We ran BEEF-vdW on monoclinic Zr5W [C2/m] and found that its average volume per atom is 21.9 Å³ per atom.